| formula | space group | system | theory | remark | result |
|---|---|---|---|---|---|
| orthorhombic Sn$_{4}$Ge$_{3}$Si$_{3}$ | Imm2, no. 44 | - | DFT-LDA | - | density of states within about 0.4 eV of the Fermi level 0.073 states/eV per atom; shear modulus (Hill average) 40.87 GPa; Young's modulus (Hill average) 101.2 GPa; Poisson's ratio (Hill average) 0.237; Vickers hardness (empirical estimate) 6.172 GPa |
| BaZnSn | P63/mmc | (11-20) surface, 9.3 Å film | r2SCAN meta-GGA | - | mean distance to the nearest neighbour 2.883 Å; distance between the film's outermost nuclei 7.139 Å; shortest distance between two atoms 2.559 Å |
| BeZnSe2 | Pmn21 | (100) surface, 9.5 Å film | r2SCAN meta-GGA | - | surface energy 0.45 J/m² |
| orthorhombic Hg$_{6}$CdSeTe$_{6}$ | Imm2, no. 44 | Ga substitutional on Hg (site 1 of 3), substituted fraction x = 1/12 | DFT-LDA | doubtful: it includes the strain energy of another functional's geometry | substitution energy 0.25 eV |
| cubic ZnAuGe(110) slab | F$\bar{4}$3m, no. 216 | 6.4 Å thick film | HSE06 hybrid DFT | - | density of states within about 0.2 eV of the Fermi level 0.252 states/eV per atom |
| orthorhombic Sn$_{7}$Y$_{3}$(010) slab | Cmmm, no. 65 | 13.1 Å thick film | DFT-LDA | - | work function 4.31 eV |
| hexagonal Al$_{3}$NiNb$_{2}$(10$\bar{1}$0) slab | P6$_{3}$/mmc, no. 194 | 4.4 Å thick film | r2SCAN meta-GGA | - | surface energy 2.23 J/m² |
| monoclinic Hf$_{3}$Sr$_{2}$S$_{8}$ | C2/m, no. 12 | P substitutional on S (site 2 of 3), substituted fraction x = 1/16 | SevenNet-l3i5+D3(BJ) (machine-learned potential) | - | substitution energy 2.57 eV |
| tetragonal BiSn$_{3}$Rh$_{4}$Sr$_{2}$ | P$\bar{4}$m2, no. 115 | neutral vacant Sn site (4-fold site), 30 atoms/cell | r2SCAN meta-GGA | - | mean outward shift of the defect site's first shell of neighbours 0.131 Å; largest shift of a host atom 0.175 Å |
| orthorhombic TiZrMgO$_{5}$ | Cmc2$_{1}$, no. 36 | N substitutional on O (site 5 of 5), with 3.33% nitrogen | r2SCAN meta-GGA | - | net spin moment of the cell 1 μB; largest spin moment on one atom 0.659 μB |
| tetragonal AlGa$_{3}$Ca | I4mm, no. 107 | neutral vacant Al site, 25-atom cell, μ$_{i}$ = μ$_{i}$(pure element) | DFT-LDA | doubtful: it includes the strain energy of another functional's geometry | formation energy 0.76 eV |
| tetragonal InAgS$_{2}$ | - | Pd substitutional on In, substituted fraction x = 1/10 | PBEsol+DMFT | - | largest lasting moment of a d shell in the paramagnet 0.239 μB; largest instantaneous moment of a d shell 0.832 μB |
| tetragonal SnNiRhLaSb(100) slab | P4/nmm, no. 129 | 4.4 Å thick film | HSE12s+SOC | doubtful: it includes the strain energy of another functional's geometry | surface energy 1.03 J/m² |
| monoclinic PtNi$_{2}$F$_{8}$(110) slab | C2/m, no. 12 | 10.8 Å thick film | HISS | not the ground state | ionization potential 9.09 eV |
| stannite CdCu$_{2}$GeSe$_{4}$ | I$\bar{4}$2m, no. 121 | Pb substitutional on Ge, substituted fraction x = 1/8 | r2SCAN meta-GGA | - | lattice constant a 5.791 Å; lattice constant c 11.16 Å; mean distance from the doped site to its 4 nearest neighbours 2.681 Å; change in volume per atom 1.346 % |
| Ti2NbZn | I4/mmm | neutral Ti vacancy, 36-atom cell | r2SCAN meta-GGA | - | mean outward shift of the defect site's first shell of neighbours -0.065 Å; largest shift of a host atom 0.351 Å |
| tetragonal Hg$_{2}$SeTe(100) slab | P$\bar{4}$m2, no. 115 | 6.7 Å thick film | DFT-LDA | - | electron affinity 4.56 eV |
| cubic ReO$_{3}$ | - | Se substitutional on O, substituted fraction x = 1/24 | HSE06 hybrid DFT | doubtful | substitution energy 4.85 eV |
| tetragonal InAu$_{12}$Mg$_{3}$ | P4/mmm, no. 123 | neutral vacant Au site (site 5 of 5), 32 atoms/cell | r²SCAN-L | - | density of states within about 0.4 eV of the Fermi level 0.310 states/eV per atom |
| Ca6RuO8 | I4/mmm | neutral O vacancy (5-fold site), 30-atom cell | HSE06 hybrid DFT | - | net spin moment of the cell 4 μB; largest spin moment on one atom 1.520 μB |
| monoclinic WYO$_{4}$(010) slab | C2/c, no. 15 | 5.5 Å thick film | SG4 | doubtful: the cell's symmetry or starting geometry may have kept it from a lower structure | work function 3.16 eV |
| tetragonal Ra$_{2}$GeO$_{4}$(001) slab | I4/mmm, no. 139 | 20.0 Å thick film | r²SCAN+D3(BJ) | - | ionization potential 2.81 eV |
| monoclinic InZnAgSe$_{3}$(010) slab | Cm, no. 8 | 6.2 Å thick film | DFT (PBEsol) | - | surface energy 0.37 J/m² |
| monoclinic Cu$_{5}$Ru(100) slab | C2/m, no. 12 | 15.4 Å thick film | DFT (PBEsol) | - | surface energy 1.92 J/m² |
| tetragonal Al$_{2}$RhRu$_{2}$Ta | P4mm, no. 99 | neutral vacant Rh site (site 2 of 2), 48 atoms/cell | r2SCAN meta-GGA | - | density of states within about 0.4 eV of the Fermi level 0.564 states/eV per atom |
| orthorhombic Hg$_{4}$CdSe$_{3}$Te$_{2}$(100) slab | Imm2, no. 44 | 4.5 Å thick film | DFT-LDA | - | ionization potential 5.51 eV |
| Ta2ZnBr5Cl | Cm | - | r²SCAN+D3(BJ) | doubtful: the average over energy may be far from the value at the Fermi level itself, and can even change the other way | density of states within about 0.4 eV of the Fermi level 0.428 states/eV per atom |
| BaMg6Sn2 | P4/mmm | Ag substituting for Mg (14-fold site), 1 in 24 | MS1 | doubtful: it includes the strain energy of another functional's geometry | substitution energy -0.41 eV |
| hexagonal Hf$_{4}$C$_{2}$SbAs | P$\bar{6}$m2, no. 187 | Nb substitutional on Hf (site 1 of 2), substituted fraction x = 1/16 | BEEF-vdW | - | substitution energy 0.56 eV |
| tetragonal Al$_{4}$InAu$_{3}$Ca$_{2}$ | P$\bar{4}$m2, no. 115 | - | r2SCAN meta-GGA | - | lattice constant a 4.348 Å; lattice constant c 10.97 Å; density 7.156 g/cm³; mean distance to the nearest neighbour 2.710 Å; mean distance from Al to its 4 nearest neighbours 2.616 Å |
| tetragonal Hf$_{5}$Te$_{4}$(110) slab | I4/m, no. 87 | 15.0 Å thick film | HSE03 | doubtful: it includes the strain energy of another functional's geometry | surface energy 0.54 J/m² |
| CaMnIrGe2 | I-4m2 | (100) surface, 4.0 Å film | r2SCAN meta-GGA | - | density of states within about 0.2 eV of the Fermi level 0.583 states/eV per atom; spin polarisation near the Fermi level 8.74 %; largest spin moment on one atom 4.063 μB |